Simulation summary

amorphous SiO2 with 4.1 OH per nm², reaction (O)2BCl* + H2O → (O)2B(OH)* + HCl (co-reactant's ligand exchange; following O-H* + BCl3 → O-BCl2* + HCl and then O-H* + O-BCl2* → (O)2BCl* + HCl; the grafted B is bonded to two O of the surface), 1.45 nm² cell
functional: transition-state theory on HSE06-D3(BJ)//r²SCAN+rVV10
remark: r2SCAN+rVV10 missed its lab check on barriers; one patch of a glass that a learned potential made
log10 k for the surface reaction of the adsorbed reactant (k in s⁻¹, 300 °C): 9.0
log10 k for the surface reaction of the adsorbed reactant (k in s⁻¹, 400 °C): 9.5